AlGaRe2Si2 (P4mm), (110)-oriented surface / r²SCAN / surface energy per unit area: 2.3 J m⁻²
RbTeO3 (Fm-3m), (311)-oriented surface / r²SCAN / surface energy per unit area: 0.2 J m⁻²
MoBe4O7 (P6_3mc) / HSE / calculated band gap: 3.2 eV
AlMnSi (P4/nmm) / r²SCAN / total magnetic moment per atom: 0.0 μB per atom
Hg2GeTe4 (I-4) / r²SCAN+rVV10 / elastic shear modulus: 16 GPa / Young's modulus: 42 GPa
Ac2MgCd3Al4 (C222), spin-orbit: if heavy / Ziman's formula (on r²SCAN's electron-phonon coupling, with PBEsol's spin-orbit correction) / phonon-limited TCR at 300 K (r2SCAN, including any SOC correction): 0.364 % per K
RbCu3Sc2Te5 (Cmcm) / r²SCAN / theoretical density: 5.83 g/cm3 / formation energy ΔE_cp relative to the most competing phases: 31 meV atom⁻¹ / E_coh per atom: 3.77 eV per atom
Al3GaTe6 (P1) / r²SCAN+rVV10 with independent particles and HSE06's gap, at long wavelengths / static birefringence Δn (IPA): 0.090 / static refractive index in the independent-particle approximation: 2.77
V2SrO4 (P2_1/c) / r²SCAN / cell volume per atom: 11 Å³/atom
IrRhMg2O6 (R3) / r²SCAN / enthalpy of formation: -1.7 eV per atom
Fe4MnY (F-43m), (110)-oriented surface / r²SCAN / surface energy per unit area: 1.6 J m⁻²
In5CdCo2 (Cccm), (111)-oriented surface / r²SCAN / surface energy per unit area: 0.7 J m⁻²
TaAu2CuTe4 (P-42m), temperature: 300 / Boltzmann equation in PET-MAD, on a structure that the potential relaxed and DFT didn't / mean LTC at 300 K (phonon Boltzmann equation, machine-learned force field): 2.04 W m⁻¹ K⁻¹ / highest principal lattice thermal conductivity at 300 K from the Peierls–Boltzmann equation with a machine-learned force field: 2.06 W m⁻¹ K⁻¹ / lowest directional lattice thermal conductivity at 300 K from the Boltzmann transport equation with a machine-learning interatomic potential: 2.01 W m⁻¹ K⁻¹ / κ_ph anisotropy ratio (max/min, 300 K, MLFF + BTE): 1.02 / average lattice thermal conductivity without isotope scattering at 300 K from the Boltzmann transport equation with a machine-learned interatomic potential: 2.05 W m⁻¹ K⁻¹ / average fractional linewidth Γ/ω at T = 300 K from the phonon BTE with an ML potential: 3.76 %
CrB-type scandium monosilicide, (111)-oriented surface / r²SCAN / electron work function: 4.1 eV
WRe2C2 (P63/mmc), (10-12) surface / r²SCAN / surface energy per unit area: 3.8 J m⁻²
CeTiN2 (Pnma) / r²SCAN / theoretical density: 7.08 g/cm3 / E_coh per atom: 6.34 eV per atom / N(E_F): 0.717 per eV per atom
tungsten(VI) oxide (WO3) (R-3c) / HSE / calculated band gap: 2.1 eV [measured: WO3 (P21/c): band gap = 2.6 eV]
Nb3TeBr3Cl4 (P3m1) / r²SCAN / high-frequency dielectric constant ε_∞ (r2SCAN): 5.92
SnRaF6 (R-3), (10-10)-oriented surface / r²SCAN / surface energy per unit area: 0.3 J m⁻²
BaSn7S8 (Cm), temperature: 600, bands: hse06, carriers: holes, doping: 19 / AMSET without the carriers' screening of phonons (r²SCAN's bands fitted to HSE06's, with spin-orbit coupling) / μ_p at 600 K from AMSET: 18 cm² V⁻¹ s⁻¹ / hole drift mobility along the second-best axis at T = 600 K from AMSET: 21 cm² V⁻¹ s⁻¹ / fraction of hole scattering due to polar phonons in the pure crystal at 600 K: 94 % / intrinsic hole–polar-phonon scattering rate at 600 K: 168.4 per ps / μ_h (p = 10¹⁹ cm⁻³, 600 K, AMSET): 17 cm² V⁻¹ s⁻¹ / σ (p = 10¹⁹ cm⁻³, 600 K, AMSET): 27 S/cm
Zr3B4N (P-6m2), spin-orbit: if heavy / r²SCAN / line resistivity at 8 nm linewidth and 300 K (square cross-section, r2SCAN with any spin-orbit coupling correction): 47.4 uOhm cm
MgBaLiKP2 (Pmma) / r²SCAN / theoretical density: 2.87 g/cm3 / E_coh per atom: 3.01 eV per atom
Ta2Zn3Al14Ge (R-3m) / GGA-PBEsol / total magnetic moment per atom: 0.0 μB per atom
Hg2CsCl5 (P2_1/m), (010)-oriented surface / r²SCAN+rVV10 / surface energy per unit area: 0.2 J m⁻²
Cr6HoGe4C (R-3m) / r²SCAN (remark: 4f moments left out) / total magnetic moment per atom: 0.5 μB per atom
WFeBa2O6 (I4/mmm), temperature: 300 / Boltzmann equation in r²SCAN+U / mean fractional linewidth ⟨Γ/ω⟩ at T = 300 K from the r2SCAN+U phonon Boltzmann equation: 2.07 % / proportion of κ_lat due to intermode phonon tunnelling at 300 K (Boltzmann transport, r²SCAN+U): 6.19 %
La6BiS7 (R3) / r²SCAN / theoretical density: 5.92 g/cm3 / formation energy ΔE_cp relative to the most competing phases: 61 meV atom⁻¹ / E_coh per atom: 5.59 eV per atom / N(E_F): 0.56 per eV per atom
SnZn2SiAs4 (I-42m) / HSE / calculated direct band gap: 0.83 eV
Hg3As4O8 (P21/c) / r²SCAN+rVV10 / cell volume per atom: 17 Å³/atom
In5Pb2Te2 (P4/nmm) / r²SCAN / ratio of the second-largest to the largest principal plasma energy: 1 / fraction of incident solar radiation absorbed by a flat surface: 28 % / daylight transmittance at a film thickness of 10 nm: 10 % / localised surface plasmon Q factor (−ε_1/ε_2) for 250 nm light: 2.52 / reflectance at 250 nm: 76 % / difference in %R between polarizations (λ = 250 nm): 2 points
NiLi2Si (F-43m) / GGA-PBEsol / bulk modulus B_0: 92 GPa
CoFe2P6 (P-1) / HSE / calculated band gap: 1.4 eV